First-principles data

## SrBa3O4 [Pm-3m]
HSE results
calculated least direct gap: 3.46 eV

## GaBe2AsTe2 [Imm2]
r2SCAN+rVV10 results
volume: 22.4 Å³/atom

## CdSr3F8 [Pm-3m]
TASK results
calculated excess of the least direct gap over the band gap in TASK: 0.15 eV

## MgWO4·H2O [C2/c]
r²SCAN results
formation energy: -2.08 eV/atom

## YLa [P-6m2], (10-12) surface plane
GGA-PBE results
surface energy: 0.86 J/m2

## Au3CsS2 [P-3m1]
HSE results
calculated band gap: 2.62 eV

## Ru2MoTiP2 [P2_1/m]
GGA-PBEsol results
formation energy: -0.87 eV/atom

## Ba3Rb6P4S16 [P-42m], site: Ba1
r2SCAN+U ΔSCF, scaled to measurement results
energy of Eu²⁺'s lowest 4f-5d absorption: 2.66 eV
energy of Eu²⁺'s 5d-4f emission: 2.06 eV

## Si: silicon with 2 C and 1 O added, and 2 Si removed, structure d45c25
Our DFT code (PBEsol) results
energy from the start: -1.73 eV

## GaSb doped to 10^19.38 cm⁻³ with zinc, grown at 400 °C in 10^−1 bar of hydrogen with the anion chemical potential a fraction 0.6 of the way from the anion-poor to the anion-rich limit, and subsequently annealed at 400 °C
Our DFT code (r2SCAN) results
log10 of the holes per cm³: 19.38
acceptor level: 0.0106 eV
supersaturation: -0.564 eV

## BePb2O3 [P321]
HSE06+D3 results
calculated least direct gap: 4.03 eV
density: 7.17 g/cm³
energy above competing phases: 127 meV/atom

## CsNdTe4 [P4/nbm]
r2SCAN+rVV10 results
remark: 4f moments left out
magnetic moment: 0.00 μB/atom

## Cu4Pd4Th3 [Immm]
GGA-PBEsol results
magnetic moment: 0.00 μB/atom

## PtCaSr [F-43m], (331) surface plane
GGA-PBE results
surface energy: 0.55 J/m2

## InLa2Ge2 [P4/mbm], (100) surface plane
GGA-PBE results
surface energy: 0.80 J/m2

## VV⁰ with Sn at a back site in 3C-SiC strained by (+2%, +2%, −2%)
Our DFT code (PBE, 216 sites) results
zero-field splitting D: 738.5 MHz
contact coupling a of ¹³C at C1: 64.6 MHz
dipolar coupling b of ¹³C at C1: 20.2 MHz

## monoclinic double perovskite strontium yttrium niobate, interstitial O
r²SCAN results
binding energy of one added O atom: -0.70 eV
volume that one added O atom takes up: 7.1 Å³
change of the cell's net moment with one O atom added: 0.00 μB

## RbNaHfF6 [P-1]
LDA results
volume: 13.4 Å³/atom

## SnNOF5 [Cc]
r2SCAN+rVV10 results
density: 3.47 g/cm³
energy above competing phases: -44 meV/atom
cohesive energy: 3.85 eV/atom

## CoLuGe3 [Cmmm], (131) surface plane
RPBE results
adsorption energy of CH3 by RPBE: 0.63 eV

## H|Ge2Si3|CH3 with 12×10¹² electrons per cm²
VASP (PBE, rigid bands) results
Stark shift of the gap: 150 meV
capacitance-equivalent thickness: 1.78 nm

## lithium cesium tungstate [I-4]
r²SCAN results
volume: 20.6 Å³/atom

## threefold vacancy beside Ti and Sc in HfO2 at Δμ(O) = −4.5 eV
VASP (PBEsol, Makov-Payne) results
remark: Fermi level 2 eV below the conduction edge
formation energy: 0.909 eV

## K-doped (10^19.6 cm⁻³) SnS alloyed with 50% SnSe and grown at 650 °C with an anion share of 1
Our DFT code (r2SCAN) results
remark: in holes, at the solubility limit
log10 of the doping limit per cm³: 20.33

## Ni4Nd2GeP3 [P4mm]
r²SCAN results
remark: 4f moments left out
magnetic moment: 0.00 μB/atom

## SrPtSb-type PtBaAs, (11-20) surface plane
r²SCAN results
surface energy: 0.78 J/m2

## GaN: GaN with 1 C, 1 Mg and 1 H added, and 2 Ga removed, in charge state +1, structure fece69
Our DFT code (PBEsol) results
energy from the start: -1.88 eV

## YbCsP [P4/nmm]
r2SCAN+rVV10 results
density: 5.61 g/cm³
energy above competing phases: 30 meV/atom
cohesive energy: 3.18 eV/atom

## Rh/Ir(111) under +2% strain
RPBE with the computational hydrogen electrode results
overpotential of oxygen reduction: 1.19 V

## Rh11Y4Ba2 [P-3m1], (0001) surface plane
GGA-PBE results
work function: 1.81 eV

## AlMgB4 [P6/mmm]
r²SCAN results
density: 2.94 g/cm³
energy above competing phases: -30 meV/atom
cohesive energy: 5.19 eV/atom
states at Fermi level: 0.11 per eV per atom

## Ga3InPAs3 on GaAs at −0.5% strain, cation first
HSE06 with PBE spin-orbit shift and PBE potential alignment results
remark: positive if it keeps its carrier in the second material
conduction band offset: -0.127 eV